{"compound": "NaTlCdSe₂", "space_group": "C2/m, no. 12", "method": "DFT-PBEsol", "mean distance between the Se site and its first-shell neighbors [Å]": 2.967}